1. rutile O2Pb, Mg substitutional on Pb (MgPb), doped with 12.5% magnesium: BEEF-vdW (remark: doubtful: the run may have ended in a false, metastable or unconverged electronic or spin state) net spin moment of the cell 0.111 μB, largest spin moment on one atom 0.152 μB
2. AuPdZr2 (P4/mmm), Hg substitutional on Au (HgAu), site fraction 1/8: GGA-PBEsol substitution energy 0.6 eV
3. AgNO3 (P21212), (001)-oriented surface, 20.4 Å thick layer: LDA electron affinity 4.7 eV
4. Al11Ti4Zn (P4mm), Cd substitutional on Al (CdAl) (site 4 of 7), doped with 9.09% cadmium: GGA-PBEsol density of states within about 0.4 eV of the Fermi level 0.412 states/eV per atom
5. Nb4Ni9Ti2 (Cm): HSE formation energy -0.1 eV/atom
6. NSiZr3 (Cmcm): r²SCAN lattice constant a 3.467 Å, lattice constant b 11.13 Å, lattice constant c 8.605 Å
7. Cd3Te4Zn (Pm), neutral Cd-site vacancy (VCd) (site 3 of 3), 32-atom supercell, elemental reference states: SevenNet-l3i5 (machine-learned potential) formation energy 1.4 eV
8. gamma-CuTi-type AgTi, Ta substitutional on Ti (TaTi), site fraction 1/16: AM05 (remark: doubtful: it includes the strain energy of another functional's geometry) substitution energy 0.5 eV
9. CsCl-type CoGa, Ni substitutional on Ga (NiGa), site fraction 1/16: r²SCAN density of states within about 0.4 eV of the Fermi level 0.584 states/eV per atom
10. Se6Ti2V (C2/m), 2D form, 1 layer thick: r2SCAN+D3(BJ) magnetic moment 0.2 μB/atom
11. Br12Cs4Pb3Sn (I4/m): LDA (remark: doubtful: it includes the strain energy of another functional's geometry) formation energy -1.6 eV/atom
12. N4Nb2TaTi (P4mm), neutral Ti-site vacancy (VTi), 32-atom supercell, elemental reference states: r2SCAN+SOC formation energy 2.1 eV